Simulation summary

r²SCAN+U+rVV10 shifted to the HSE06 gap run on Mg2CrBr6 [C2/m] finished: refractive index at long wavelengths = 1.84, electronic permittivity = 3.39, refractive index at 589 nm = 1.88, birefringence at long wavelengths = 0.050, birefringence at 589 nm = 0.055, onset of direct absorption at 1 per μm = 3.73 eV
r²SCAN run on V2B [I4/mcm] finished: field gradient Vzz (V) = 2.28 ×10²¹ V/m², field gradient's asymmetry (V) = 0.36, quadrupole coupling size (V) = 2.86 MHz, highest NQR line (V) = 0.606 MHz, field gradient Vzz (B) = 1.26 ×10²¹ V/m², field gradient's asymmetry (B) = 0.00